Simulation summary

Q: What does RPBE//rev-vdW-DF2 give for SiH3 on Br-precovered Mo(321) (7.2 Br/nm²) (supercell area of 1.11 nm²) (remark: the same calculation in rev-vdW-DF2 missed its lab check on clean surfaces; an adsorbed state may be short-lived)?
A: The formation energy (against SiH4(g) and H2(g)) is -0.66 eV and the change in adsorption energy from the clean surface (positive if weaker) is 1.23 eV.

Q: What does optB88-vdW//rev-vdW-DF2 give for OH adsorbed on silicon-terminated PtSi(011) (lattice axes b < a < c) with a precoverage of 7.6 O per nm² (supercell area of 1.58 nm²) (remark: the same calculation in rev-vdW-DF2 missed its lab check on clean surfaces; the surface itself rearranges; the layer rearranges into a lower form than its reference; may include a further rebuilding of the surface)?
A: The formation energy (against H2O(g) and H2(g)) is -1.25 eV and the change in adsorption energy from the clean surface (positive if weaker) is 0.27 eV.

Q: What does DD-PBE0 give for an interstitially incorporated O2 molecule in amorphous indium-gallium oxide (In:Ga molar ratio of 1:5) (for EF at the CB minimum and a reservoir of O2 gas, at the edge of a void where it settles at charge 0 as triplet O2 with a 2.55 Å O–In bond, the remaining O having zero metal coordination) (remark: a learned potential made the glass; not checked against measurements, and a related check on crystals missed; without dispersion; one site in one model; includes a lasting rearrangement of the glass)?
A: The formation energy (charge 0) is 1.44 eV.

Q: What does optB88-vdW//rev-vdW-DF2 give for HCO on O-precovered Ru(0001) (5.9 O/nm²) (supercell area of 1.02 nm²) (remark: the same calculation in rev-vdW-DF2 missed its lab check on clean surfaces)?
A: The formation energy (against CH4(g), H2O(g) and H2(g)) is 1.16 eV.

Q: What does r²SCAN give for H_i near the SiO2/GaN interface, both polar faces of GaN (1.5 Å into the amorphous SiO2 from interface 1, the Ga face, (0001), of GaN against SiO2, bonded to 1 O at charge +1, bonded to 1 Ga at charge -1, Fermi level at the VBM of GaN, against H2 molecules) (remark: one site in one model; the H stays a proton, with its electrons on the stack's own atoms; not checked against measurements)?
A: The formation energy (charge 0) is 0.27 eV.

Task: estimate the HISS result for O interstitial near the polar-face interfaces of SiO2 on 4H-SiC, model 3 (0.3 Å into the 4H-SiC from interface 1, the Si face, (0001), of 4H-SiC against SiO2, bonded to 2 Si at charge 0, bonded to 2 Si at charge -2, Fermi level at the VBM of 4H-SiC, against O2 molecules) (remark: one site in one model; its depth differs with its charge; not checked against measurements).
Answer: formation energy (charge -1) 3.09 eV and formation energy (charge -2) 4.87 eV

Task: estimate the optB88-vdW//rev-vdW-DF2 result for atomic H adsorbed on Al-terminated Al3Ta(110) precovered with 3.6 N(CH3)2 per nm² (1.4 nm² cell) (remark: the same calculation in rev-vdW-DF2 missed its lab check on clean surfaces).
Answer: formation energy (against H2(g)) -0.30 eV and change in adsorption energy from the clean surface (positive if weaker) -0.35 eV

Q: What does rev-vdW-DF2 give for adsorbed CH3NH on the Mo–Si-terminated t-MoSi2(110) surface (t = tetragonal) (remark: this method missed its lab check)?
A: The formation energy (against CH4(g), NH3(g) and H2(g)) is 0.05 eV.